cubic Hf3SiO8 in P-43m by DFT (r2SCAN) → ρ 9.20 g/cm^3, atomisation energy per atom 7.43 eV/atom
monoclinic Cs2MgSnS4 in C2 by r²SCAN+rVV10 → ρ 3.41 g/cm^3, ΔE vs. competing phases 31 meV per atom, atomisation energy per atom 3.66 eV/atom
orthorhombic MgSiP2 in Pna2_1 by DFT (r2SCAN) → ρ 2.27 g/cm^3, ΔE vs. competing phases -74 meV per atom, atomisation energy per atom 3.82 eV/atom [experiment: MgSiP2 (chalcopyrite, I-42d): density = 2.29 g/cm³ (from lattice constants)]
orthorhombic YMnO3 by r²SCAN+U → ρ 5.60 g/cm^3, ΔE vs. competing phases 7 meV per atom [experiment: YMnO3 (hexagonal, P63cm): density = 5.14 g/cm³ (single crystal)]
orthorhombic Y2CuO4 in Cmce by r²SCAN+U → ρ 5.77 g/cm^3, ΔE vs. competing phases 23 meV per atom
tetragonal Nb4N3 by DFT (r2SCAN) → ρ 8.25 g/cm^3, ΔE vs. competing phases 80 meV per atom, atomisation energy per atom 6.86 eV/atom, density of states at the Fermi energy 0.35 per eV per atom [experiment: NbN0.75 (alloy, γ, I4/mmm): density = 8.32 g/cm³ (pycnometric)]
C40 TaSi2 in P6422 by DFT (r2SCAN) → ρ 9.11 g/cm^3, atomisation energy per atom 6.22 eV/atom, density of states at the Fermi energy 0.313 per eV per atom [experiment: density = 9.14 g/cm³ (hexagonal, theoretical density)]
CuAl2Si4O12 in P-1 by r²SCAN+U+rVV10 → ρ 3.34 g/cm^3, ΔE vs. competing phases 57 meV per atom
triclinic HfTeO5 in P-1 by DFT (r2SCAN) → ρ 7.59 g/cm^3, ΔE vs. competing phases 31 meV per atom, atomisation energy per atom 5.42 eV/atom
hexagonal SrCuSi in P6_3/mmc by r²SCAN+rVV10 → ρ 4.44 g/cm^3, atomisation energy per atom 4.01 eV/atom, density of states at the Fermi energy 0.622 per eV per atom
hexagonal Zr3SiC2N2 in P6_3mc by DFT (r2SCAN) → ρ 6.07 g/cm^3, atomisation energy per atom 7.02 eV/atom, density of states at the Fermi energy 0.108 per eV per atom
rhombohedral Ti14V8SiCH3Se42 in R3 by r²SCAN+rVV10 → ρ 4.80 g/cm^3, ΔE vs. competing phases 44 meV per atom, atomisation energy per atom 4.58 eV/atom, density of states at the Fermi energy 0.27 per eV per atom
MgZn2O3 in Cc by DFT (r2SCAN) → ρ 4.76 g/cm^3, ΔE vs. competing phases 33 meV per atom, atomisation energy per atom 4.24 eV/atom
triclinic CsRbPbS3 in P-1 by DFT (r2SCAN) → ρ 4.00 g/cm^3, ΔE vs. competing phases 52 meV per atom, atomisation energy per atom 3.11 eV/atom
monoclinic Ca2AgReO6 in P2_1/c by DFT (r2SCAN) → ρ 6.09 g/cm^3, ΔE vs. competing phases 24 meV per atom, atomisation energy per atom 5.38 eV/atom
hexagonal ScPtAl in P6_3/mmc by DFT (r2SCAN) → ρ 8.64 g/cm^3, ΔE vs. competing phases 71 meV per atom, atomisation energy per atom 5.59 eV/atom, density of states at the Fermi energy 0.39 per eV per atom